Crystal	Space group	System	Functional	Remark	Result
La2AgCu4Ge3	P-4m2	neutral La vacancy, 30-atom cell	r²SCAN	-	density of states N(E) averaged over approximately EF ± 0.4 eV 0.383 states/eV per atom
Zr4Bi3	I-43d	neutral Va_Bi, supercell of 28 atoms	HSE12s	-	density of states N(E) averaged over approximately EF ± 0.4 eV 0.625 states/eV per atom
Pd2CuIn4	R-3m	neutral Cu_Pd, supercell of 28 atoms	HSE06	-	density of states N(E) averaged over approximately EF ± 0.4 eV 0.365 states/eV per atom
Ba3MnN3	P63/m	Ca_Ba, 1 out of 12	r²SCAN	doubtful: the cells may be in different spin or electronic states, so their differences needn't come from the stated change	density of states N(E) averaged over approximately EF ± 0.4 eV 0.326 states/eV per atom; spin polarisation of the electronic states near the Fermi level 61.62 %; total magnetic moment per cell 5.937 Bohr magnetons; largest single-site spin moment (m_max) 1.269 Bohr magnetons
HfNi11P	C2/m	neutral Va_Ni (next to 1 Hf, 12 Ni and 1 P), supercell of 26 atoms	HSEsol	-	density of states N(E) averaged over approximately EF ± 0.4 eV 0.674 states/eV per atom
Sc3Pt2Ag3	P-62m	-	AM05	-	density of states N(E) averaged over approximately EF ± 0.4 eV 0.597 states/eV per atom
MgSc2Sn2	P4/mbm	neutral Va_Mg, supercell of 30 atoms	MGGAC	-	density of states N(E) averaged over approximately EF ± 0.4 eV 0.500 states/eV per atom
Pt7Sb	Fm-3m	In substituting for Sb, 25% In	SCAN	-	density of states N(E) averaged over approximately EF ± 0.4 eV 0.945 states/eV per atom
dititanium carbide	I41/amd	B_C, 1 out of 8	AM05	-	density of states N(E) averaged over approximately EF ± 0.4 eV 0.568 states/eV per atom
Ti3Nb2Al2C3	R-3m	neutral N interstitial, 40-atom cell	r²SCAN	-	density of states N(E) averaged over approximately EF ± 0.4 eV 0.376 states/eV per atom
TiSi3TaC5	P3m1	neutral Va_C (site 1 of 5), supercell of 40 atoms	SOGGA11	-	density of states N(E) averaged over approximately EF ± 0.4 eV 0.206 states/eV per atom
Ta4N5	I4/m	Sb_Ta, 6.25% Sb doping	r2SCAN-L	-	density of states N(E) averaged over approximately EF ± 0.4 eV 0.198 states/eV per atom